DFT results

According to ωB97M-V/SMD//B3LYP-D4 with no outer waters, aqueous [Au(OH)2(H2O)2]⁺ (square planar, singlet) has a minimum gold–hydroxide Wiberg bond index of 0.59, a largest Wiberg index between gold and any coordinated OH⁻ of 0.60 and an Au–O(water) Wiberg bond order of 0.27.